Computed values

- CoGe2La, (001)-oriented film, ~8 Å thick, outermost Co replaced by Cu: DFT-r2SCAN density of states within about 0.2 eV of the Fermi energy 0.487 states/eV per atom